Calculated properties

ScZnTl [P63/mmc] by r2SCAN+D3(BJ)-ATM -> volume 20 Å³ per atom
BaSn [Cmcm] by WC -> calculated band gap 0.0 eV
ZnS [P63mc], +4.5% biaxial strain in the (0001) plane, other dimensions held by DFT-PBEsol -> hole mass (harmonic mean over directions) 0.363 m_e, energy relative to the unstrained cell 39.57 meV/atom, mean in-plane stress, positive in tension 7.011 GPa [expt.: unstrained ZnS (phase not stated): hole mass 0.57 m_e (average weighted mass)]
In3SbS2Se4 [Cm], uniaxial strain ∥ [100]: +1.5% by PBE+D3(BJ) -> lattice constant a 7.010 Å, lattice constant b 3.899 Å, lattice constant c 18.51 Å, density 5.555 g/cm³, mean distance to the nearest neighbour 2.650 Å, shortest distance from In to its first shell of neighbours 2.527 Å